First-principles data

| Crystal | Space group | Case | Method | Remark | Electron effective mass [mₑ] |
|---|---|---|---|---|---|
| tetragonal TeMoO₆ | P4/mbm | pressure: 20 GPa | DFT (PBEsol) | doubtful | 0.14 |
| alpha-gallium phosphate | P3₁21 | - | DFT (PBEsol) | doubtful: the differences between the cells may be largely numerical noise or rounding | 0.54 |
| orthorhombic zinc germanium nitride | - | -2.4% equibiaxial strain in (010) | DFT (PBE) | - | 0.18 |
| hexagonal GaLuO₃ | P6₃/mmc | shear strain of +0.75% between the [0001] and [112̄0] directions | DFT (PBEsol) | - | 0.30 |
| AlNbO4 | Cmmm | - | DFT-LDA | - | 0.85 |
| tetragonal ordered In₀.₂Ga₀.₄Al₀.₄As | I4̄m2 | +3% equibiaxial strain in (001) | PBE+D3(BJ) | - | 0.04 |
| hexagonal NbBiC₂ | P6₃mc | - | r2SCAN+D3(BJ) | - | 0.41 |
| monoclinic VScAs₂Br₂ | Pm | - | DFT-LDA | doubtful | 1.94 |
| monoclinic MgGeO₂ | C2/m | pressure: 5 GPa | DFT-LDA | doubtful: the k-points may have missed a band edge, or a crossing of bands | 0.50 |
| AlInCdSe₄ | - | nanosheet | PBE+D3(BJ) | - | 0.15 |
| orthorhombic HgCdPCl | Pmm2 | +2.4% equibiaxial strain in (010) | r2SCAN+rVV10 | - | 0.21 |
| cubic ordered Mg₀.₅Hg₀.₅In₂S₄ | F4̄3m | - | r2SCAN meta-GGA | - | 0.12 |
| monoclinic NaCrO₂ (sodium chromite) | C2/m | +1.5% equibiaxial strain in (001) | mBJ | doubtful | 1.90 |
| In3AlO6 | R3 | - | DFT-LDA | - | 0.21 |
| tetragonal MgGeSn₄O₆ | P4mm | pressure: 4.5 GPa | rev-vdW-DF2 | doubtful: the gap is so narrow that the bands may be inverted | 0.27 |
| monoclinic ordered W₀.₅Mo₀.₅S₂ | C2/m | pressure: 3 GPa | PBE+D3(BJ) | doubtful | 0.51 |
| monoclinic Al₃Ga₂InN₆ | Cm | +1% [001] uniaxial strain | DFT (PBEsol) | - | 0.22 |
| tetragonal WTiO₅ | I4mm | - | revPBE | doubtful | 0.38 |
| orthorhombic Cd₃SeTe₂ | Imm2 | shear strain of +2.4% between the [010] and [100] directions | DFT (PBEsol) | - | 0.05 |
| orthorhombic GeSi₂O₆ | C222 | +0.5% [001] uniaxial strain | GLLB-SC | - | 0.60 |
| Al4As3P | P-43m | - | DFT (PBE) | - | 0.31 |
| MgCdZnO3 | Cm | - | DFT (PBE) | - | 0.18 |
| Tl2SnGeCl6 | Pm | - | MS2 | - | 1.09 |
| orthorhombic Pb₃F₅Br | Cmc2₁ | pressure: 4.5 GPa | DFT (PBEsol) | doubtful | 0.83 |